formula; symmetry; method; result
CoSeO₄·H₂O; C2/c; r²SCAN+U; "electron m* (∥ a) 0.50 m0; electron m* (∥ b) 0.55 m0; m_e* (⊥ ab) 0.60 m0"
Ca₃BiRu₄O₁₄; R3̄m; DFT-r2SCAN; "conduction-band effective mass parallel to the ab plane 1.9 m0; effective mass of electrons along the crystallographic c axis 0.95 m0"
TlSbP₂S₆; P2₁; r²SCAN+rVV10; "electron effective mass at 5° from the a axis 1.0 m0; electron m* (∥ b) 1.3 m0; electron mass 5° off the ab-plane normal 1.9 m0"
Gd3MgAlS7; P63; DFT-r2SCAN; effective mass of electrons along the crystallographic c axis 46 m0
Cd₃GeCl₈; R3̄m; r²SCAN+rVV10; "conduction-band effective mass parallel to the ab plane 0.42 m0; effective mass of electrons along the crystallographic c axis 0.51 m0"
HgN₂Br₂; C2/m; r²SCAN+rVV10; "electron effective mass at 11° from the a axis 0.91 m0; electron m* (∥ b) 1.2 m0; electron mass 11° off the ab-plane normal 5.0 m0"
Na₂ZrSi₄O₁₁; C2/c; DFT-r2SCAN; "electron effective mass along a direction 3° from [101] 0.57 m0; electron m* (∥ b) 0.70 m0; electron effective mass along a direction 18° from [101̄] 0.73 m0"
CaSb₄O₄(SO₄)₂(OH)₂·2H₂O; C2/c; r²SCAN+rVV10; "effective mass of electrons along the crystallographic c axis 0.58 m0; electron m* (∥ b) 1.6 m0; electron effective mass perpendicular to the bc plane 4.7 m0"
K₂Sc₂NpS₆; C2/m; r²SCAN+rVV10; "electron m* (∥ a) 2.5 m0; electron m* (∥ b) 3.6 m0"
Fe₁₀OF₁₉; Amm2; r²SCAN+U; electron m* (∥ a) 2.8 m0
ZnBeS₂; Pmn2₁; DFT-r2SCAN; "electron m* (∥ b) 0.26 m0; electron m* (∥ a) 0.41 m0; effective mass of electrons along the crystallographic c axis 0.90 m0"
Tl₂YScTe₄; P2/m; r²SCAN+rVV10; "electron m* (∥ a) 0.54 m0; electron m* (∥ b) 0.64 m0; m_e* (⊥ ab) 24 m0"
AgInSeS; Cc; r²SCAN+rVV10; "electron mass 17° off the ab-plane normal 0.10 m0; electron effective mass at 17° from the a axis 0.11 m0; electron m* (∥ b) 0.13 m0"
Na3PdIn3O8; R-3m; DFT-r2SCAN; "conduction-band effective mass parallel to the ab plane 0.87 m0; effective mass of electrons along the crystallographic c axis 1.5 m0"
Rb₂La₂NpS₆; C2/m; r²SCAN+rVV10; "electron m* (∥ b) 3.1 m0; electron m* (∥ a) 3.9 m0"
Na6WP4; P63mc; DFT-r2SCAN; "conduction-band effective mass parallel to the ab plane 3.7 m0; effective mass of electrons along the crystallographic c axis 1.2 m0"
Ba₆SnNb₄O₁₈; R3̄m; DFT-r2SCAN; "conduction-band effective mass parallel to the ab plane 1.9 m0; effective mass of electrons along the crystallographic c axis 22 m0"
Rb₃TlAc₂O₆; C2/m; DFT-r2SCAN; "electron effective mass at 8° from the a axis 0.48 m0; electron m* (∥ b) 0.51 m0; electron mass 8° off the ab-plane normal 0.59 m0"
BaAmO₃; Imma; DFT-r2SCAN; "electron m* (∥ b) 2.1 m0; electron m* (∥ a) 2.8 m0; effective mass of electrons along the crystallographic c axis 3.1 m0"
Ba₅TiN₄F₂; Amm2; DFT-r2SCAN; "electron m* (∥ b) 0.52 m0; electron m* (∥ a) 1.2 m0; effective mass of electrons along the crystallographic c axis 1.6 m0"
two-layer pseudowollastonite (CaSiO₃); -; DFT-r2SCAN; "electron effective mass at 5° from the a axis 0.49 m0; electron m* (∥ b) 0.49 m0; electron mass 5° off the ab-plane normal 0.50 m0"
LiNbO₂; R3m; DFT-r2SCAN; "conduction-band effective mass parallel to the ab plane 2.4 m0; effective mass of electrons along the crystallographic c axis 5.3 m0"
Sr2Co3O8; P-1; r²SCAN+U; "electron effective mass along a direction 23° from [101̄] 17 m0; effective electron mass at 23° to the a* axis 35 m0"
SrBiSe₃; C2/m; r²SCAN+rVV10; "electron m* (∥ b) 0.079 m0; effective electron mass at 5° to the a* axis 2.2 m0; effective mass m_n* for electrons 5° away from the c axis 3.5 m0"
Rb₂MnFeCl₆; Immm; r²SCAN+U+rVV10; "electron m* (∥ a) 2.3 m0; effective mass of electrons along the crystallographic c axis 4.0 m0; electron m* (∥ b) 6.0 m0"
CsBaPaO4; I4mm; DFT-r2SCAN; conduction-band effective mass parallel to the ab plane 18 m0
Na₂OsCl₆; R3̄; r²SCAN+rVV10; "conduction-band effective mass parallel to the ab plane 17 m0; effective mass of electrons along the crystallographic c axis 14 m0"
NaTlNpCl₅; C2/c; r²SCAN+rVV10; effective mass m_n* for electrons 2° away from the c axis 41 m0
LiGaTeS; Cc; DFT-r2SCAN; "effective mass m_n* for electrons 8° away from the c axis 0.37 m0; electron m* (∥ b) 0.59 m0; effective electron mass at 8° to the a* axis 1.1 m0"
Cs₂HF; R3̄m; r²SCAN+rVV10; "conduction-band effective mass parallel to the ab plane 0.59 m0; effective mass of electrons along the crystallographic c axis 1.2 m0"
Cu2HgI3Br; Cm; r²SCAN+rVV10; "electron m* (∥ b) 0.19 m0; electron effective mass at 4° from the a axis 0.29 m0; electron mass 4° off the ab-plane normal 0.34 m0"
K₂Cu₂GeBr₆; C2/m; r²SCAN+rVV10; "electron m* (∥ b) 0.32 m0; effective mass m_n* for electrons 11° away from the c axis 0.39 m0; effective electron mass at 11° to the a* axis 0.80 m0"